crystal & case & theory & remark & electron affinity [eV] \\
\hline
GePdS3 & 2D slab & HSE06 hybrid DFT & doubtful: this method may have relaxed the cell to another structure than the given one & 4.27 \\